{"formula": "Cs2BeO2", "sg": "C2/m", "case": "Vac_{Cs}^{0} (5-fold site), cell size N_atoms = 30", "xc": "DFT-PBEsol", "total magnetic moment per cell [μ_B]": 1, "largest atomic spin magnetic moment [μ_B]": 0.164}
{"formula": "Au6InSn3", "sg": "Cmc21", "case": "C_{i}^{0}, cell size N_atoms = 40", "xc": "DFT (LDA)", "DOS within ~0.4 eV of EF [states/eV per atom]": 0.356}
{"formula": "KB6 (potassium hexaboride)", "sg": "Pm-3m", "case": "S_{B}, 1 out of 24", "xc": "DFT-r2SCAN", "cell length a [Å]": 4.249, "⟨dNN⟩ (dopant site, 5-fold coordination) [Å]": 1.952, "volume change per atom [%]": 2.640}
{"formula": "Sc2PdCu", "sg": "P4/mmm", "case": "(110) surface, 6.9 Å film", "xc": "DFT-PBEsol", "work function Φ [eV]": 3.53}
{"formula": "TiMn2Sb", "sg": "Fm-3m", "case": "(110) surface, 6.4 Å film", "xc": "DFT-PBEsol", "remark": "doubtful", "work function Φ [eV]": 4.29}
{"formula": "HfV", "sg": "Pm-3m", "xc": "PBEsol+SOC", "DOS within ~0.4 eV of EF [states/eV per atom]": 1.495, "largest atomic spin magnetic moment [μ_B]": 1.660, "maximum absolute local orbital moment [μ_B]": 0.119}
{"formula": "SrMnTeO6", "sg": "P312", "case": "H_{i}^{0}, vs. pure elements, 27 atoms/cell", "xc": "DFT-HSE06", "remark": "doubtful: it includes the strain energy of another functional's geometry", "energy of formation [eV]": 0.47}
{"formula": "Mn2CoAl", "sg": "F-43m", "case": "Hf_{Mn} (next to 4 Co and 4 Mn), 1 out of 16", "xc": "DFT-r2SCAN", "substitution energy [eV]": -0.33}